Simulation summary

Crystal  System  Functional  Remark  Result
amorphous 2:1:1 indium-gallium-zinc oxide  Zn atom (bonded to 4 O; to 5 O without the defect; 2.61 Å from the defect) at an O vacancy holding one H (charge +1; as H on metal; the missing O was bonded to 1 In, 1 Ga and 1 Zn; nearest metals Ga at 1.8 Å, In at 2.3 Å, Zn at 2.6 Å, Ga at 3.3 Å and Zn at 3.5 Å)  DFT (r2SCAN)  not checked against measurements; a learned potential made the glass; without the cell's charged background, about 0.2 eV higher per unit of positive charge; with the core hole its sign may differ  initial-state Zn 1s binding-energy shift (relative to its element's mean in the defect-free film) 0.14 eV; initial-state Zn 1s binding-energy shift (relative to the same atom without the defect) 0.42 eV
amorphous InGaZnO4 quenched at 270 K/ps  Ga atom (bonded to 4 O; 3.50 Å from the defect) at an O vacancy holding two H (charge +2; as one H on metal and a hydroxyl; the missing O was bonded to 2 In and 1 Ga; nearest metals Ga at 1.8 Å, In at 2.4 Å, Zn at 2.9 Å, In at 3.0 Å and In at 3.7 Å)  DFT (r2SCAN)  not checked against measurements; a learned potential made the glass; without the cell's charged background, about 0.2 eV higher per unit of positive charge; with the core hole its sign may differ  initial-state Ga 1s binding-energy shift (relative to its element's mean in the defect-free film) 0.15 eV; initial-state Ga 1s binding-energy shift (relative to the same atom without the defect) 0.15 eV
gas-phase dissociation AuMe(C2H4) → Au(C2H4) + CH3  -  r2SCAN-D4//ωB97X-D3(BJ)  not checked against measurements  bond dissociation energy at 0 K 3.20 eV
Fe(CO)2(NH3)⁻ formation through loss of neutral CO in DEA to gaseous Fe(CO)3(NH3)  -  ωB97M-V//ωB97X-D3(BJ)  not checked against measurements; a ground state's spin is unsure; spin-contaminated  thermochemical threshold energy at 0 K 1.16 eV
gaseous CoOF  name: fluorooxocobalt  binary-encounter-Bethe (BEB) theory on Hartree-Fock orbitals with an ωB97M-V threshold  not checked against measurements; its ionization threshold is unsure; Hartree-Fock's electronic state may differ from DFT's  electron-impact ionization rate coefficient (Maxwellian electrons, kT = 2 eV) 2.7e-17 m³/s; electron-impact ionization rate coefficient (Maxwellian electrons, kT = 3 eV) 3.4e-16 m³/s; electron-impact ionization rate coefficient (Maxwellian electrons, kT = 5 eV) 3.2e-15 m³/s; electron-impact ionization rate coefficient (Maxwellian electrons, kT = 10 eV) 2.3e-14 m³/s
Cr(CO)6 on Si(100)(2×1) with a single OH and a single H on each dimer, the OH groups aligned on one side of the row  undissociated, 0.85 molecules/nm²  r2SCAN+rVV10  not checked against measurements; the clean slab may have lower forms  adsorption energy (negative if bound) -0.51 eV
Al1 N1  gallium dopant on an aluminum site (GaAl), each chemical potential set to the energy per atom of the pure element  r2SCAN with HSE06 band edges  not checked against measurements  formation energy with Fermi level in mid gap 2.00 eV; most stable charge with Fermi level in mid gap 0.00 e
an isolated pair of neutral Zr and Bi atoms  lowest electronic state found, relative to the separate atoms  scalar-relativistic MP2  not checked against measurements; lacks spin-orbit coupling, which matters here; less sure, as one determinant describes the pair poorly  interaction energy (1.8 Å apart) 11.75 eV; interaction energy (2.2 Å apart) 0.287 eV